Simulation summary

- Ga2AlN3 in Imm2: the Bethe-Salpeter equation for an X-ray absorption spectrum (on r2SCAN's bands) σ_abs at the first N K-edge XAS peak (BSE) 3.09 Mb
- MgIn2N2 in R-3m: the Bethe-Salpeter equation for an X-ray absorption spectrum (on r2SCAN's bands) σ_abs at the first N K-edge XAS peak (BSE) 2.10 Mb